compound, symmetry, system, method, remark, result, observed
Mg5NbO6, "C2/m, No. 12", -, HISS, "doubtful: a missing or small moment may come from starting with too little spin, or none", average DOS within approximately ±0.4 eV of the Fermi level 0.200 states/eV per atom, -
HfTa2, "P-6m2, No. 187", cell parameters taken from HfZr2, PBEsol, -, "average DOS within approximately ±0.2 eV of the Fermi level 1.237 states/eV per atom; mean magnitude of the group velocity on the Fermi surface 3.376 10⁵ m/s; Drude ħω_p (rms average over x, y and z) 4.507 eV; basal-plane Drude plasma energy ħω_p 5.023 eV; free-carrier plasma energy in the c direction 3.236 eV; (ρλ)_avg over directions 9.413 10⁻¹⁶ Ω m²", -
Hg3ZnSTe3, "R3m, No. 160", -, PET-OMAD-S (machine-learned potential), -, lowest q = 0 optical phonon frequency ν_opt (minus sign if imaginary) 13.18 cm^-1, -
KNbO3, "R-3, No. 148", -, DD-r²SCANH, -, calculated bandgap 6.83 eV, -
2-MnP4, -, under biaxial strain of +2% in the (010) plane, DD-RSH-CAM, -, calculated lowest direct band-gap energy E_dir 2.083 eV, "unstrained MnP4 (monoclinic 8-layer (8L), C2/c): band gap 0.28 eV (single crystal, thermal gap, twice the resistivity activation energy, resistivity vs temperature)"
MgCu2GeTeSe3, "Cm, No. 8", -, r²SCAN-L, -, formation energy from the elements -0.47 eV/atom, -
ZrAgGa2, "P4/mmm, No. 123", -, PBEsol, -, lowest q = 0 optical phonon frequency ν_opt (minus sign if imaginary) 95.21 cm^-1, -
Cd3ZnSe4, R3m, -, PET-MAD-S 1.6+D3(BJ) (machine-learned potential), -, formation energy from the elements -0.75 eV/atom, -
Y3Cu3SiGe2, "P-62m, No. 189", -, r²SCAN, -, density 6.337 g/cm3; mean nearest-neighbour distance 2.705 Å; lattice parameter along the a axis 6.824 Å; lattice parameter c 4.098 Å; ⟨d⟩ from the Y site to its 15 NNs 3.185 Å, -
ZrIr2Ni, "P4/mmm, No. 123", -, LDA, -, average DOS within approximately ±0.2 eV of the Fermi level 0.823 states/eV per atom; mean magnitude of the group velocity on the Fermi surface 3.810 10⁵ m/s, -
V2GeN, P63/mmc, -, PBEsol+DMFT, -, largest persistent d-electron local moment in the paramagnet 0.300 μB; largest instantaneous d-shell magnetic moment 1.843 μB; quasi-particle mass in units of the bare band mass 1.331, -
LuTaS4, "P2/c, No. 13", -, r²SCAN, -, average electron effective mass 1.20 mₑ, -